## trigonal ScBiO<sub>2</sub>S in P3m1, No. 156
HSE06 results
calculated energy band gap: 3.01 eV

## orthorhombic K<sub>3</sub>OCl in Pnma, No. 62
r2SCAN+rVV10 results
calculated energy band gap: 1.48 eV

## ZnPt3O6 in Cmmm
HSE06 results
calculated energy band gap: 1.23 eV

## tetragonal PtCaSi<sub>3</sub> in I4mm, No. 107, element: Pt
r2SCAN, with a core hole results
mean E<sub>B</sub>(Pt 4f7/2) with the core hole included: 72.92 eV
maximum Pt 4f7/2 BE difference between sites: 0.00 eV

## rhombohedral Ni<sub>2</sub>HoBaO<sub>6</sub> in R3, No. 146
r2SCAN results
heat of formation: -2.05 eV per atom

## orthorhombic SnSr<sub>2</sub>Te<sub>3</sub> in Imm2, No. 44, gap: HSE06, wavelength: 589, thickness: 500
r2SCAN with independent particles and HSE06's gap, at long wavelengths results
independent-particle refractive index in the long-wavelength limit: 3.07
static birefringence Δn (IPA): 0.453

## rhombohedral IrMgLi<sub>2</sub>Ge in R3m, No. 160
r2SCAN results
magnetization M: 0.00 μ_B/atom

## LiMnBr4 in P21/c
HSE06 results
magnetization M: 0.67 μ_B/atom